First-principles data

1. rutile TiO<sub>2</sub> in P4<sub>2</sub>/mnm, uniaxial strain ε = -0.75% along [001]: GGA-PBEsol energy relative to the unstrained cell 0.715 meV/atom, uniaxial stress, positive in tension -2.989 GPa